Q: What does PBEsol give for F diffusion along the coincidence interface of Rh(111) with N-terminated TiN(111) (matched at 16:13 surface cells, rotated by 13.9°, TiN strained by -0.4% and -0.4%) (remark: the same calculation in r2SCAN missed its lab check; an idealized interface)?
A: The Em of the substitutional F–Rh vacancy pair along [-101] is 1.96 eV and the Em of the substitutional F–Rh vacancy pair along [1-21] is 1.96 eV.